Simulation summary

O_3≡Si• defect near the SiO<sub>2</sub>/Si(001) interface (model 3), 3.6 Å into the amorphous SiO2 from interface 2, total charge 0, reaction: Si• + H2O → Si-OH + H by RPBE (remark: one path at one site in one model; the bonds that change differ from those named; the products have a lower arrangement; not checked against measurements) -> energy of the final state relative to the neutral dangling bond alone and H2O in the gas -0.10 eV
(101) surface of α-cristobalite SiO<sub>2</sub> with 4.9 Q³ silanols/nm², band of the symmetric C-H stretch of CH3 bonded to N (4 modes per cell) at the reacting site after the step O-Mo(NMe2)3* → O-MoH(NMe2)2* + MeN=CH2 (earlier: Mo(NMe2)4 binds at O-H and loses NMe2 as HNMe2), 1.6 nm² surface cell by r²SCAN+rVV10 (remark: not checked against measurements; the product may have lower forms) -> infrared intensity (per cell, field normal to the surface) 80 km/mol
amorphous HfO2 with 6.7 OH per nm², then modified (OH replaced by F: 5.0 per nm²), recoil ejection of HfF from the surface, kick along the outward normal to the group HfF as a whole, which has 3 Hf-O and 2 Hf-F bonds to the surface and whose Hf lies 1.91 Å below the highest atom, 1.19 nm² cell at 0 K by r²SCAN molecular dynamics (remark: not checked against measurements; a learned potential made the glass) -> outward kinetic energy left to the HfF2O(OH) once it has escaped (estimated after a recoil of 17.33 eV) 0.84 eV, outward kinetic energy left to the HfF2O(OH) once it has escaped (estimated after a recoil of 21.9 eV) 3.54 eV, outward kinetic energy left to the HfF2O(OH) once it has escaped (estimated after a recoil of 28.75 eV) 8.01 eV
CaTiO<sub>3</sub> perovskite (2 Bi_Ca + 1 Ca vacancy per 8 f.u.), cell relaxed to zero stress, most favorable configuration found, in space group Pm, pseudocubic coordinate system with a ≤ b ≤ c by r²SCAN+rVV10 (remark: not checked against measurements; the perovskite cell's tilts and polarity may come from its cation order; includes local shifts around the defects) -> mean polar displacement of Ti along a 0.000 Å, mean polar displacement of Ti along b 0.021 Å, mean polar displacement of Ti along c 0.091 Å
one oxygen atom introduced into the amorphous Mo<sub>36</sub>Si<sub>18</sub>N<sub>46</sub> structure, in one cell, at the highest saddle of the easiest endless path, with nearby atoms Si 1.61, Mo 1.89, N 2.22 Å away, without zero-point energy by DFT-r2SCAN (remark: not checked against measurements; for H in metallic glasses such barriers are mostly above the measured ones; a learned potential made the glass) -> activation energy of permeation (per atom, from triplet O2 gas) -0.74 eV, activation energy of diffusion 2.67 eV
O vacancy near the interface of SiO<sub>2</sub> on both polar faces of 4H-SiC, 3.1 Å into the amorphous SiO2 from interface 1, the Si face, (0001), of 4H-SiC against SiO2, total charge 0, reaction: Si-Si + a free H atom → Si• + H-Si, or a bridge of H by HISS (remark: one path at one site in one model; not checked against measurements) -> energy of the transition state relative to the neutral site alone and a free H atom 1.51 eV, energy of the final state relative to the neutral site alone and a free H atom -0.87 eV
amorphous In-Ga-Zn-O (In:Ga:Zn = 1:4:1), O atom (of a hydroxyl; neighbours Ga at 1.97 Å (which has 5 O), In at 2.15 Å (6 O), Zn at 2.21 Å (5 O); H at 0.997 Å; 1.0 Å from the defect) at interstitial H (charge +1; as a hydroxyl; nearest metals Zn at 2.5 Å, Ga at 2.6 Å, In at 2.6 Å, Ga at 2.8 Å and Ga at 2.8 Å) by HSE06 on r²SCAN geometries (remark: such values missed their lab check; a learned potential made the glass; includes a lasting rearrangement of the glass) -> quadrupole coupling C_Q of ¹⁷O -4.92 MHz, field-gradient asymmetry η 0.86
amorphous In-Zn-O with In:Zn = 1:5, Zn atom (bonded to 4 O; 3.73 Å from the defect) at an O vacancy holding one H (charge -1; as H on metal; the missing O was bonded to 1 In and 3 Zn; nearest metals Zn at 1.8 Å, Zn at 2.0 Å, Zn at 2.2 Å, In at 2.7 Å and Zn at 3.0 Å) by DFT-r2SCAN (remark: not checked against measurements; a learned potential made the glass; it may ionize in a larger cell; metals trap two of the electrons, and in HSE06 such forms are almost never as stable as charge +1; includes a lasting rearrangement of the glass; without the cell's charged background, about 0.2 eV higher per unit of positive charge; with the core hole its sign may differ) -> initial-state Zn 1s binding-energy shift (relative to its element's mean in the defect-free film) -0.14 eV, initial-state Zn 1s binding-energy shift (relative to the same atom without the defect) -0.02 eV
GaAlAs<sub>2</sub> (space group P-4m2) with 6.25% of the As atoms replaced by C (1.4×10²¹ cm⁻³), non-SOC calculation, ordered alloy host at its undoped r2SCAN lattice constants, periodic neutral impurity array by TASK on r²SCAN geometries (remark: the same calculation in HSE06 missed its lab check) -> computed change in the band gap (undoped host with as many holes in jellium) 0.029 eV, optical effective mass (undoped host with as many holes in jellium) 0.507 m_e, unscreened plasma energy (undoped host with as many holes in jellium) 1.93 eV
bare NiAl(110), ordered monolayer of the thiol C7H8S (R-SH → RS* + ½ H2, R = benzyl), 3.46 molecules per nm², 2 per cell by rev-vdW-DF2 (remark: this kind of calculation missed its lab check; such tilts were far too large) -> mean tilt of the tails from the surface normal 48 degrees
cubic InP (space group F-43m), recoiling P atom, E<sub>PKA</sub> = 17.2 eV, one run, T = 0 K, 144 atoms, CN = 4 (In), initial velocity ≈3° off [110] and 33° off the PKA→bonded neighbor vector, impact parameter b = 0.2 Å to P 4.2 Å ahead by r²SCAN molecular dynamics -> distance of the struck atom from its site (at 4.38 fs) 0.45 Å, distance of the struck atom from its site (at 5.5 fs) 0.56 Å, distance of the struck atom from its site (at 7.84 fs) 0.78 Å, distance of the struck atom from its site (at 11.73 fs) 1.11 Å, distance of the struck atom from its site (at 17.72 fs) 1.50 Å, distance of the struck atom from its site (at 26.26 fs) 2.05 Å
distorted cubic TaN(100) without adsorbates, surface Ta atom (bonded to 5 N, and to N of the adsorbate; 0.5 Å below the adsorbate-free surface's top heavy atom; one of 3 alike) beside intact adsorbed Zr(NEtMe)4, surface coverage 0.65 nm⁻² by r²SCAN ΔSCF on r²SCAN+rVV10 geometries (remark: its lab check passed, but had no case like this; the thin slab distorts; the surface is metastable, as it has a lower form; the slab is probably too thin, so it may be 0.4 eV off; its calibration, in a metal, may not carry over) -> core-level Ta 4f7/2 binding energy (from the Fermi level, calibrated to one measured line) 23.96 eV
Ga<sub>2</sub>O<sub>3</sub> in the amorphous phase, Ga atom (bonded to 4 O; 3.27 Å from the defect) at an O vacancy holding one H (charge +1; as H on metal; the missing O was bonded to 3 Ga; nearest metals Ga at 1.8 Å, Ga at 2.1 Å, Ga at 2.4 Å, Ga at 3.2 Å and Ga at 3.5 Å) by DFT-r2SCAN (remark: such values missed their lab check; a learned potential made the glass; the sign means little, as η is near 1) -> quadrupole coupling C_Q of ⁷¹Ga -18.0 MHz, field-gradient asymmetry η 0.95
P solute at the Σ13 (510)/[001] symmetrical tilt grain boundary of fcc Cu, Cu substitutional site, 2.2 Å off the boundary plane, 1 solute/0.98 nm² by DFT-r2SCAN (remark: this method missed its lab check) -> segregation energy from a substitutional site in bulk Cu (negative if bound) -0.37 eV
β-phase Si<sub>3</sub>N<sub>4</sub> (0001) surface functionalized with NH<sub>2</sub> at 6.0 groups/nm² and NH at 6.0 groups/nm², etch step (*N)2(*NH)Si(SH) + HCl(g) → (*N)2(*NH)SiCl + H2S(g) (HCl replacing SH), cell area 1.50 nm² by transition-state theory on r²SCAN+rVV10 (remark: this method missed its lab check on barriers; a higher saddle may lie on the way; a lower path may exist; the saddle may be that of another motion) -> log10 of the rate of crossing the barrier in s⁻¹ (from the gas at 1 Torr, per free site, 250 °C) -8.5, log10 of the rate of crossing the barrier in s⁻¹ (from the gas at 1 Torr, per free site, 600 °C) -3.6
interstitial Na near the interface of HfO2/SiO2 on Si(001) (model 2), 2.8 Å into the amorphous SiO2 from interface 3, the second interface of SiO2 with HfO2, bonded to 2 O at charge +1 by HISS (remark: one site in one model; shallow levels aren't counted) -> stable charge across the gap of Si 1 e
MgO, Co<sub>Mg</sub> center, charge -1, spin 1, about Oh symmetry, nucleus: Co with 6 O at 2.21 Å, part of the defect and with the most spin by r²SCAN on HSE06 geometries (remark: not checked against measurements) -> quadrupole coupling eQVzz/h of ⁵⁹Co 0.00 MHz
CH<sub>2</sub>N* → CH<sub>2</sub>* + N* on Al/Cu-terminated η2-CuAl(001) (axes b < c < a) by RPBE//rev-vdW-DF2 (remark: not checked against measurements) -> reaction energy (each species adsorbed separately) 0.25 eV
rhombohedral perovskite LaAlO<sub>3</sub>, (Hf<sub>Al</sub>–H<sub>i</sub>) defect complex, ground-state configuration in each charge state by DFT-HSE06 (remark: rough, as the host's stress is far from linear; it may have changed its form; not checked against measurements) -> change in formation energy at -2% biaxial strain in the (001) plane (charge 0) 1036 meV, change in formation energy at +1% strain under uniaxial stress along [100] in the most favourable orientation (charge 0) -202 meV
AuSn (space group P63/mmc), NiAs-type structure, in shear on (0001) along [1-100], other stresses relaxed by DFT-r2SCAN -> shortest Au-Sn distance (among the unstrained crystal's neighbours, at the highest stress) 2.77 Å, longest Au-Sn distance (among the unstrained crystal's neighbours, at the highest stress) 3.13 Å, shortest Au-Au distance (among the unstrained crystal's neighbours, at the highest stress) 2.85 Å, longest Au-Au distance (among the unstrained crystal's neighbours, at the highest stress) 2.85 Å
otherwise bare Ge(001)-(2×1), reaction SiCl2* → SiCl* + Cl* (decomposition of an adsorbed fragment; the group's Cl moves to a surface Ge atom that is two bonds from its site) bridging the two atoms of one dimer (Ge and Ge), 2.56 nm² supercell by r²SCAN+rVV10 (remark: not checked against measurements) -> reaction energy 0.32 eV
the gas-phase ligand exchange VCl4 + SiH2Cl2 → VHCl3 + SiHCl3 by PBE0-D3(BJ)//ωB97X-D3(BJ) (remark: not checked against measurements) -> activation enthalpy at 298 K (from separated reactants, doublet path) 83.7 kJ/mol
anatase (TiO<sub>2</sub>), Y<sub>Ti</sub> center, net magnetization 1 μB (q = 0), 0 μB (q = -1) by DD-r²SCAN (remark: the same atoms are lower as another defect; the host also self-traps holes; such values missed their lab check) -> vertical photoionization energy (hole release from charge 0) 2.76 eV
bare Ru(0001), band of the C-O stretch of CO bonded to Ru (one mode per cell) at the reacting site after the step CoCp(CO)2 → Co(C5H5)(CO)* + CO*, 1.0 nm² cell by r²SCAN+rVV10 (remark: not checked against measurements; the product may have lower forms) -> infrared intensity (per cell, field normal to the surface) 120 km/mol